Computed values

Q: What does PBE0-D3(BJ)//ωB97X-D3(BJ) give for gaseous SnH(NH2)3 (name: triamidohydridotin) (remark: not checked against measurements)?
A: The vertical ionization energy is 8.78 eV and the adiabatic ionization energy is 8.32 eV.

Task: estimate the B2GP-PLYP-D3(BJ)//ωB97X-D3(BJ) result for gaseous HCOCl (name: formyl chloride).
Answer: vertical ionization energy 11.70 eV and adiabatic ionization energy 11.44 eV

Q: What does ωB97M-V//ωB97X-D3(BJ) give for gaseous InH3(PMe3) (name: trihydrido(trimethylphosphine)indium) (remark: not checked against measurements)?
A: The vertical ionization energy is 9.31 eV and the adiabatic ionization energy (the cation is in loosely held pieces) is 6.92 eV.

Q: What does B2GP-PLYP-D3(BJ)//ωB97X-D3(BJ) give for gaseous LuCl2 (name: lutetium dichloride) (remark: not checked against measurements)?
A: The vertical ionization energy is 7.12 eV, the adiabatic ionization energy is 7.01 eV, the vertical electron affinity is 1.53 eV, the adiabatic electron affinity is 1.72 eV and the anion vertical detachment energy is 1.80 eV.

Q: What does r2SCAN-D4//ωB97X-D3(BJ) give for gaseous ZrF4(PH3) (name: tetrafluoro(phosphine)zirconium) (remark: not checked against measurements)?
A: The vertical ionization energy is 11.14 eV, the adiabatic ionization energy (the cation is in loosely held pieces) is 9.52 eV, the adiabatic electron affinity is 0.51 eV and the anion vertical detachment energy is 1.39 eV.

Q: What does r2SCAN-D4//ωB97X-D3(BJ) give for gaseous GaHI2 (name: hydridodiiodogallium) (remark: this method's mean absolute error is over its lab check's limit)?
A: The vertical ionization energy is 9.19 eV.

Q: What does PBE0-D3(BJ)//ωB97X-D3(BJ) give for gaseous InH(OH)2 (name: hydridodihydroxoindium) (remark: not checked against measurements)?
A: The vertical ionization energy is 10.49 eV, the adiabatic ionization energy (the cation is rearranged) is 7.31 eV, the adiabatic electron affinity is 0.86 eV and the anion vertical detachment energy is 1.81 eV.

Task: estimate the ωB97M-V//ωB97X-D3(BJ) result for gaseous GeF2Br (name: bromodifluorogermyl radical) (remark: not checked against measurements).
Answer: vertical ionization energy 10.36 eV, adiabatic ionization energy 9.19 eV, vertical electron affinity 2.99 eV, adiabatic electron affinity 3.85 eV and anion vertical detachment energy 4.38 eV

Task: estimate the PBE0-D3(BJ)//ωB97X-D3(BJ) result for gaseous Co(SiH3)(CO) (name: carbonyl(silyl)cobalt) (remark: not checked against measurements).
Answer: vertical ionization energy 8.65 eV, adiabatic ionization energy 7.60 eV, vertical electron affinity 1.07 eV and adiabatic electron affinity 1.45 eV

Task: estimate the B2GP-PLYP-D3(BJ)//ωB97X-D3(BJ) result for gaseous BH2(SMe) (name: (methanethiolato)borane) (remark: not checked against measurements).
Answer: vertical ionization energy 10.10 eV and adiabatic ionization energy 9.62 eV

Task: estimate the ωB97M-V//ωB97X-D3(BJ) result for gaseous POBr2 (name: dibromooxophosphorus) (remark: not checked against measurements).
Answer: vertical ionization energy 9.65 eV, adiabatic ionization energy 8.60 eV, vertical electron affinity 2.90 eV, adiabatic electron affinity 3.83 eV and anion vertical detachment energy 4.36 eV

Task: estimate the PBE0-D3(BJ)//ωB97X-D3(BJ) result for gaseous Ti(OiPr) (name: isopropoxotitanium) (remark: not checked against measurements; a ground state's spin is unsure).
Answer: vertical ionization energy 6.22 eV, adiabatic ionization energy 5.96 eV, vertical electron affinity 0.57 eV and adiabatic electron affinity 0.62 eV

Task: estimate the r2SCAN-D4//ωB97X-D3(BJ) result for gaseous Ni(CO) (name: carbonylnickel) (remark: not checked against measurements; the double hybrid and the other functionals disagree).
Answer: vertical ionization energy 8.11 eV

Task: estimate the PBE0-D3(BJ)//ωB97X-D3(BJ) result for gaseous B(iPr)Cl2 (name: dichloro(isopropyl)borane).
Answer: vertical ionization energy 10.50 eV and adiabatic ionization energy 9.67 eV

Task: estimate the r2SCAN-D4//ωB97X-D3(BJ) result for gaseous PFBr2 (name: dibromofluorophosphine) (remark: this method's mean absolute error is over its lab check's limit).
Answer: vertical ionization energy 10.03 eV

Task: estimate the PBE0-D3(BJ)//ωB97X-D3(BJ) result for gaseous TiClI (name: chloroiodotitanium).
Answer: vertical ionization energy 8.20 eV

Q: What does B2GP-PLYP-D3(BJ)//ωB97X-D3(BJ) give for gaseous Si(NH2) (name: amidosilicon) (remark: not checked against measurements)?
A: The vertical ionization energy is 6.86 eV and the adiabatic ionization energy is 6.79 eV.

Task: estimate the B2GP-PLYP-D3(BJ)//ωB97X-D3(BJ) result for gaseous MoF(OH) (name: fluoro(hydroxo)molybdenum) (remark: not checked against measurements).
Answer: vertical ionization energy 8.30 eV and adiabatic ionization energy 7.80 eV

Q: What does r2SCAN-D4//ωB97X-D3(BJ) give for gaseous CH2FCN (name: fluoroacetonitrile) (remark: this method's mean absolute error is over its lab check's limit)?
A: The vertical ionization energy is 12.31 eV.

Task: estimate the CCSD(T)//ωB97X-D3(BJ) result for gaseous AsH(CF3) (name: hydrido(trifluoromethyl)arsenic) (remark: not checked against measurements).
Answer: vertical ionization energy 9.85 eV, adiabatic ionization energy (the cation is rearranged) 8.81 eV, vertical electron affinity 1.83 eV, adiabatic electron affinity 1.96 eV and anion vertical detachment energy 2.06 eV

Q: What does PBE0-D3(BJ)//ωB97X-D3(BJ) give for gaseous NiO2 (name: nickel dioxide) (remark: not checked against measurements; a ground state's spin is unsure)?
A: The vertical ionization energy is 10.86 eV, the vertical electron affinity is 3.03 eV and the adiabatic electron affinity is 3.20 eV.

Q: What does ωB97M-V//ωB97X-D3(BJ) give for gaseous SnClI3 (name: chlorotriiodotin) (remark: not checked against measurements)?
A: The vertical ionization energy is 9.83 eV, the adiabatic ionization energy is 9.41 eV and the adiabatic electron affinity is 2.72 eV.

Q: What does ωB97M-V//ωB97X-D3(BJ) give for gaseous Ni(dmamp)2 (name: bis(1-dimethylamino-2-methyl-2-propoxo)nickel) (remark: not checked against measurements)?
A: The vertical ionization energy is 6.70 eV, the adiabatic ionization energy is 6.38 eV, the adiabatic electron affinity is 0.19 eV and the anion vertical detachment energy is 0.68 eV.

Q: What does CCSD(T)//ωB97X-D3(BJ) give for gaseous SnH2(AsH3) (name: (arsine)dihydridotin) (remark: not checked against measurements)?
A: The vertical ionization energy is 8.07 eV, the adiabatic ionization energy is 7.55 eV, the adiabatic electron affinity is 0.78 eV and the anion vertical detachment energy is 1.15 eV.